Calculated properties

CrPt intermetallic [P4/mmm, no. 123] (-1% [001] uniaxial strain) was studied in DFT-LDA, where its net magnetic moment equals 0.00 μB/atom.